First-principles data

We ran r²SCAN on AcLaTl2Se2S2 in P2/m (+2.25% shear strain between [010] and [100]) and found that its lowest optical phonon at the zone centre (negative if imaginary) is 18.36 cm⁻¹, its mean electronic relative permittivity is 6.374 and its long-wavelength refractive index (mean over directions) is 2.525.